Crystal	Symmetry	Theory	Computed Eg [eV]
Ca2Cu3Si	R-3m	HISS	0.00
BaZnSn	P6_3/mmc, hexagonal	HSE	0.00